First-principles data

At the CHGNet 0.3.0 (machine-learned potential) level, the zinc manganese telluride ZnMn2Te4 (No. 227) shows a volume per atom of 27.8 Å³/atom. At the PET-OMAD-S (machine-learned potential) level, double perovskite strontium magnesium tungstate (No. 87) shows a volume per atom of 12.3 Å³/atom. At the WC level, a sheet of ZrPtSe2Te2 (remark: doubtful) shows a valence band maximum below the vacuum level of 4.79 eV. At the HSEsol level, a two-dimensional structure of CrPCl (uniaxial strain ε_yy = +3%, y in-plane and ⊥ shortest lattice vector) shows a theoretical band-gap energy of 1.64 eV. At the PBE+D3(BJ) level, HfSnS4 (P2/m) shows a crystal density of 5.278 g/cc, an average nearest-neighbour interatomic distance of 2.551 Å, an a-axis lattice constant of 5.788 Å, a unit-cell edge length b of 3.628 Å, a c-axis lattice parameter of 6.376 Å and a β (conventional cell) of 91.57 degrees. At the rev-vdW-DF2 level, the lead tin oxide PbSnO2 (No. 99) ((001) biaxial strain, ε = +2.4%) (remark: without LO-TO splitting) shows a highest Γ-point phonon frequency of 386 1/cm. According to DFT-HSE06, GaIn3TeSe3 (No. 156) ((0001) biaxial strain, ε = +1.2%) (remark: doubtful: the step to a band edge, which was taken from another method's bands, may not hold here) has a theoretical band-gap energy of 0.46 eV. At the rVV10 level, CrNbS4 (P-6m2) (+2.4% biaxial strain in the (0001) plane, other dimensions held) (remark: doubtful) shows an average nearest-neighbour interatomic distance of 2.439 Å, a shortest S–neighbor distance in the first coordination shell of 2.385 Å and a maximum distance from S to its first-shell neighbors of 2.493 Å.